Computed values

At the DFT-r2SCAN level, Ho4HfIr5 [P4/mmm] shows an electrical resistivity at 300 K of 10.0 uOhm cm.